rev-vdW-DF2 predicts that CH2CCCCH on Co/Si-terminated CoSi2(110) has a total net Bader charge summed over the adsorbate atoms of -2.61 e, a Δφ on adsorption at 1.21 nm² per adsorbate of -0.29 eV and a highest harmonic vibrational frequency of the adsorbate of 3101 1/cm.
rev-vdW-DF2 predicts that cyclic CH(O)CHCHCHCHCH adsorbed on the Ru(0001) surface has a total net Bader charge summed over the adsorbate atoms of -0.79 e, a Δφ on adsorption at 1.02 nm² per adsorbate of -0.76 eV and a highest harmonic vibrational frequency of the adsorbate of 3058 1/cm.
rev-vdW-DF2 gives CH2CH on CH/Ir(111) at a precoverage of 7.8 CH/nm² (1.03 nm² surface supercell) a total net Bader charge summed over the adsorbate atoms of -0.25 e, a Δφ on adsorption of -0.16 eV and a highest harmonic vibrational frequency of the adsorbate of 2980 1/cm.
rev-vdW-DF2 gives NH adsorbed on Al-terminated θ-CuAl2(001) a total net Bader charge summed over the adsorbate atoms of -1.67 e, a Δφ on adsorption at 1.46 nm² per adsorbate of -0.21 eV and a highest harmonic vibrational frequency of the adsorbate of 3369 1/cm.
r2SCAN+rVV10 gives MeSO3H adsorbed on bare W(110) (molecularly adsorbed at 0.88 per nm²) (remark: at best metastable, as a reacted form is lower in r2SCAN+rVV10) a q_ads (Bader, net) of -0.15 e and a ΔΦ of -0.30 eV.
r2SCAN+rVV10 gives the CF3/Si(100) adsorption system, bare p(2×2) substrate with buckled dimers (molecularly adsorbed at 0.85 per nm²) (remark: at best metastable, as a reacted form is lower in r2SCAN+rVV10) a q_ads (Bader, net) of -0.77 e, an adsorption-induced vacuum level shift of 0.27 eV and a modulus of the adsorbate's Hirshfeld-projected spin magnetic moment of 0.00 Bohr magnetons.
rev-vdW-DF2 predicts that CoCp(CO) adsorbed on Co(0001) has a total net Bader charge summed over the adsorbate atoms of -0.46 e, a Δφ on adsorption at 0.85 nm² per adsorbate of -0.77 eV and a highest harmonic vibrational frequency of the adsorbate of 3153 1/cm.
rev-vdW-DF2 gives CHCHCHCHC* on Si-terminated t-MoSi2(112) (remark: the surface itself rearranges) a total net Bader charge summed over the adsorbate atoms of -4.00 e, a Δφ on adsorption at 1.24 nm² per adsorbate of -0.44 eV and a highest harmonic vibrational frequency of the adsorbate of 3008 1/cm.
rev-vdW-DF2 gives CHCHCHC adsorbed on Mo(110) a total net Bader charge summed over the adsorbate atoms of -1.67 e, a Δφ on adsorption at 1.12 nm² per adsorbate of -0.32 eV and a highest harmonic vibrational frequency of the adsorbate of 3037 1/cm.
r2SCAN+rVV10 predicts that AsH3 at the θ-TaN(0001) surface, fully NH-terminated on the next N sites (molecularly adsorbed at 1.12 per nm²) (remark: an idealized termination) has a q_ads (Bader, net) of 0.00 e and a ΔΦ of 0.03 eV.
r2SCAN+rVV10 gives hexafluorobutadiene adsorbed on hydroxylated monoclinic HfO2(-111), with 2.3 terminal OH and 2.3 bridging OH per nm² (molecularly adsorbed at 0.76 per nm²) (remark: a bond of the surface opens) a q_ads (Bader, net) of -0.15 e and an adsorption-induced vacuum level shift of 0.56 eV.
rev-vdW-DF2 predicts that Al(N(CH3)2)Cp adsorbed on Al/Rh-terminated RhAl(110) has a total net Bader charge summed over the adsorbate atoms of 0.31 e, a Δφ on adsorption at 1.01 nm² per adsorbate of -0.78 eV and a highest harmonic vibrational frequency of the adsorbate of 3133 1/cm.
r2SCAN+rVV10 predicts that SiCl4 adsorbed on a bare amorphous Al2O3 slab (molecularly adsorbed at 0.90 per nm²) (remark: one small patch, and a learned potential made the glass; at best metastable, as a reacted form is lower in r2SCAN+rVV10) has a q_ads (Bader, net) of 0.01 e and an adsorption-induced vacuum level shift of -0.63 eV.
r2SCAN+rVV10 predicts that adsorption of SiH4 on fluorinated wurtzite ZnO(0001) carrying 5.6 bridging F per square nanometre (molecularly adsorbed at 0.92 per nm²) (remark: the slab has an unscreened polarization field; a bond of the surface opens) has a q_ads (Bader, net) of 0.32 e and an adsorption-induced vacuum level shift of 0.02 eV.
rev-vdW-DF2 predicts that B2* on the Si-terminated RhSi(011) surface (MnP structure type, axes b < a < c) has a total net Bader charge summed over the adsorbate atoms of -0.44 e, a Δφ on adsorption at 1.58 nm² per adsorbate of -0.01 eV and a highest harmonic vibrational frequency of the adsorbate of 909 1/cm.
r2SCAN+rVV10 gives Al(iBu)3 adsorbed on α-cristobalite SiO2(101) with 4.9 single silanols per nm² (molecularly adsorbed at 0.61 per nm²) a q_ads (Bader, net) of 0.06 e and an adsorption-induced vacuum level shift of 0.15 eV.
rev-vdW-DF2 gives Al(C2H5)(EtCp) adsorbed on Al/Co-terminated CoAl(110) (remark: the program warned about an electronic state) a total net Bader charge summed over the adsorbate atoms of -0.31 e, a Δφ on adsorption at 1.6 nm² per adsorbate of -0.66 eV and a highest harmonic vibrational frequency of the adsorbate of 3039 1/cm.
rev-vdW-DF2 gives cyclic CH2CH2CH2CH2CH adsorbed on the Rh(111) surface (remark: some starts fell apart, so it may be short-lived) a total net Bader charge summed over the adsorbate atoms of -0.02 e, a Δφ on adsorption at 1.01 nm² per adsorbate of -0.85 eV and a highest harmonic vibrational frequency of the adsorbate of 2995 1/cm.
rev-vdW-DF2 gives SiN on Co/Si-terminated CoSi(100) a total net Bader charge summed over the adsorbate atoms of -0.96 e, a Δφ on adsorption at 1.17 nm² per adsorbate of 0.11 eV and a highest harmonic vibrational frequency of the adsorbate of 684 1/cm.
r2SCAN+rVV10 gives HCOOH/β-Mo2N(001) (clean surface) (molecularly adsorbed at 0.69 per nm²) (remark: the surface is metastable, as it has a lower form) a q_ads (Bader, net) of -1.02 e and a ΔΦ of -0.10 eV.
rev-vdW-DF2 gives Ir(acac)(CO)2 adsorbed on Si-terminated IrSi(011) (axes b < a < c) precovered with 6.4 Cl per nm² (1.57 nm² cell, acac: acetylacetonate) (remark: the surface itself rearranges; the layer rearranges into a higher form than its reference, and a lower one may exist) a total net Bader charge summed over the adsorbate atoms of -0.90 e, a Δφ on adsorption of -0.80 eV and a highest harmonic vibrational frequency of the adsorbate of 3111 1/cm.
rev-vdW-DF2 gives CH3C(N)CHO* on Cu(111) a total net Bader charge summed over the adsorbate atoms of -0.85 e, a Δφ on adsorption at 0.9 nm² per adsorbate of -0.69 eV and a highest harmonic vibrational frequency of the adsorbate of 3019 1/cm.
r2SCAN+rVV10 predicts that atomic F adsorbed on GaN(0001), with OH on three in four of the top Ga atoms and H2O on the rest (coverage 0.95 per nm²) (remark: the slab has an unscreened polarization field; the surface is metastable, as it has a lower form; a bond of the surface opens) has a q_ads (Bader, net) of -0.81 e, an adsorption-induced vacuum level shift of 0.01 eV and a modulus of the adsorbate's Hirshfeld-projected spin magnetic moment of 0.00 Bohr magnetons.
rev-vdW-DF2 gives cyclo[CH(SiI2)CHCHCHCH] on the Ni termination of δ-Ni2Si(100) (cell axes b < a < c) a total net Bader charge summed over the adsorbate atoms of -0.25 e, a Δφ on adsorption at 1.05 nm² per adsorbate of -0.34 eV and a highest harmonic vibrational frequency of the adsorbate of 3064 1/cm.
r2SCAN+rVV10 predicts that adsorbed C2H6 on clean Cu2O(111) (molecularly adsorbed at 0.81 per nm²) has a q_ads (Bader, net) of 0.03 e and an adsorption-induced vacuum level shift of -0.47 eV.
r2SCAN+rVV10 gives NbCl5 adsorbed on bare anatase TiO2(101) (coverage 0.86 per nm², intact) (remark: at best metastable, as a reacted form is lower in r2SCAN+rVV10) a q_ads (Bader, net) of -0.17 e and an adsorption-induced vacuum level shift of 0.57 eV.
rev-vdW-DF2 predicts that SiBr2Cl adsorbed on Si/Ti-terminated C54-TiSi2(131) (axes a < b < c) has a total net Bader charge summed over the adsorbate atoms of -0.80 e, a Δφ on adsorption at 1.11 nm² per adsorbate of 0.49 eV and a highest harmonic vibrational frequency of the adsorbate of 492 1/cm.
rev-vdW-DF2 gives adsorbed Al(CH3)Cl on Al-terminated RuAl(100) a total net Bader charge summed over the adsorbate atoms of 0.30 e, a Δφ on adsorption at 1.07 nm² per adsorbate of 0.28 eV and a highest harmonic vibrational frequency of the adsorbate of 2999 1/cm.
r2SCAN+rVV10 gives octafluorocyclobutane adsorbed on TiN(111), with a full layer of O in the places of the next N, and H on one O in three (molecularly adsorbed at 1.08 per nm²) (remark: an idealized termination) a q_ads (Bader, net) of -0.02 e and a ΔΦ of 0.02 eV.
r2SCAN+rVV10 gives Hf(OMe)4 adsorbed on Si0.5Ge0.5(100)-(2×1), with one H on each dimer atom (molecularly adsorbed at 0.82 per nm²) (remark: one random arrangement of the alloy; at best metastable, as a reacted form is lower in r2SCAN+rVV10) a q_ads (Bader, net) of -0.04 e and an adsorption-induced vacuum level shift of -0.37 eV.
rev-vdW-DF2 predicts that adsorbed CH2C on Si-terminated Mo5Si3(110) has a total net Bader charge summed over the adsorbate atoms of -1.64 e, a Δφ on adsorption at 1.01 nm² per adsorbate of -0.19 eV and a highest harmonic vibrational frequency of the adsorbate of 3085 1/cm.
rev-vdW-DF2 predicts that Al(dmap)(CH3) adsorbed on Al/Ni-terminated NiAl(110) (dmap: 1-dimethylamino-2-propoxide) has a total net Bader charge summed over the adsorbate atoms of 0.36 e, a Δφ on adsorption at 0.94 nm² per adsorbate of -1.83 eV and a highest harmonic vibrational frequency of the adsorbate of 3065 1/cm.